With DFT (r2SCAN), we obtain for TaFe3Ir4Sb4 [No. 215] a gain of a spin spiral over the lowest collinear order of 0.0 meV per magnetic atom, a twist of the spin spiral of 0 ° per nm and an angle from collinear of the spiral's nearest spins that turn of 0.00 °.